Within DFT-r2SCAN, Pd5Ni7 in Cmmm (on the lattice of Co5Ni7) is found to have a mean density of states in a window of roughly ±0.4 eV centred on E_F of 1.050 states/eV per atom, a degree of spin polarisation around E_F of -69.04 %, a Voigt–Reuss–Hill shear modulus of 128.0 GPa, a Hill Young's modulus E_H of 349.7 GPa, a maximum local spin moment of 0.846 μB and an isotropic Poisson ratio (VRH) of 0.366.

Within BEEF-vdW, Zr4HfTaMo2C8 in C2/m is found to have a mean density of states in a window of roughly ±0.4 eV centred on E_F of 0.349 states/eV per atom.

Within DFT-PBEsol, Sn4Cd2STe5 in P3m1 (same cell size and shape as Sn4Ge2STe5) is found to have a mean density of states in a window of roughly ±0.4 eV centred on E_F of 0.232 states/eV per atom.

Ti3C2Si MAX phase (strained +1.5% in shear between [11-20] and [0001]) was studied in DFT-HSE06, where its mean density of states in a window of roughly ±0.4 eV centred on E_F equals 0.255 states/eV per atom.

Within DFT-PBEsol, Ni3Ag6In2 in C2/m is found to have a mean density of states in a window of roughly ±0.4 eV centred on E_F of 0.536 states/eV per atom, a Voigt–Reuss–Hill shear modulus of 34.12 GPa, a Hill Young's modulus E_H of 94.24 GPa, an isotropic Poisson ratio (VRH) of 0.381, a v_L (polycrystal) of 4.162 km/s and a S-wave velocity of the polycrystalline material of 1.825 km/s.

Ti7Ga2O6 in C2/m was studied in TM, where its mean density of states in a window of roughly ±0.4 eV centred on E_F equals 0.421 states/eV per atom.

CoPd5 in P-62m (all spins aligned parallel) was studied in DFT (LDA), where its mean density of states in a window of roughly ±0.4 eV centred on E_F equals 1.407 states/eV per atom, its degree of spin polarisation around E_F equals -49.83 % and its maximum local spin moment equals 2.208 μB.

Zr3IrCoNiAl3 in P-62m was studied in DFT-PBEsol, where its mean density of states in a window of roughly ±0.4 eV centred on E_F equals 0.526 states/eV per atom and its energy relative to the P-6 ordering equals 0.481 meV atom⁻¹.

Within DFT-PBEsol, KGe6 in Cmcm is found to have a mean density of states in a window of roughly ±0.4 eV centred on E_F of 0.321 states/eV per atom.

Pt3AgAu in Cm (R3m order) was studied in DFT-r2SCAN, where its mean density of states in a window of roughly ±0.4 eV centred on E_F equals 0.836 states/eV per atom and its energy relative to the Cm ordering equals 13.63 meV atom⁻¹.

Within DFT-HSE06, AlB5N3Sb3 in Amm2 (on the lattice of AlB5N3As3) (remark: doubtful) is found to have a mean density of states in a window of roughly ±0.4 eV centred on E_F of 0.193 states/eV per atom.

Cu10Au2In3Bi in Pmmm was studied in DFT-PBEsol, where its mean density of states in a window of roughly ±0.4 eV centred on E_F equals 0.298 states/eV per atom.